Computed values

detachment of acac from BH in BHOC(CH3)(CHC(CH3)(O))* on Pt(111), with both fragments remaining adsorbed, acac: acetylacetonate by rev-vdW-DF2 -> d_TS(B-O), breaking bond 2.20 Å, transition-state imaginary-mode wavenumber with immobile slab atoms, sign dropped 212 cm-1, net Bader charge on the adsorbate in the activated complex 0.23 e, change in forward activation energy on including zero-point energy -0.05 eV
anatase TiO2 in I41/amd, N on O's site, net spin 1 μB at charge +2 and 0 μB at charge +1, in a metastable form at charge +1 by HISS (remark: one charge is never the lowest (negative U); it has rearranged away from the named sites; a lower electronic state was found; such values missed their lab check) -> vertical absorption energy for exciting an electron from the defect at charge +1 to the conduction band 2.48 eV